(111) cubic PdZn3 surface (Pm-3m), slab thickness = 6.6 Å / hybrid DFT (HSE06) / calculated band gap 0.00 eV
(100) orthorhombic CoSi surface (Pnma), slab thickness = 5.3 Å / PBEsol+DMFT / calculated band gap 0.00 eV
monoclinic NiSi2Sr (P2_1/m) / hybrid DFT (HSE06) / calculated band gap 0.00 eV
KAuSe (Cmcm), (100) surface, 9.7 Å film / hybrid DFT (HSE06) / calculated band gap 2.57 eV